DFT results

Ti(C6H6)2/purge/SiH3N(CH3)2/purge sequence for thermal TiSi2 ALD on C54-TiSi2(111) with Si termination, doses: 10 Pa for 2 s then 100 Pa for 10 s, with 5 s purges by a mean-field microkinetic model on rev-vdW-DF2 (worse than guessing on published processes) (remark: this model missed its lab check; the model has no sink for the precursor's carbon, so any that stays limits growth; saturation is unsure, as dense layers rebuild the surface; no growth of TiSi2, with solid C favoured; that may be false, as this functional puts deposition too far uphill) → net growth per cycle (GPC) of Si at 400 °C 0.00 atoms/nm², net growth per cycle (GPC) of Ti at 400 °C 0.00 atoms/nm²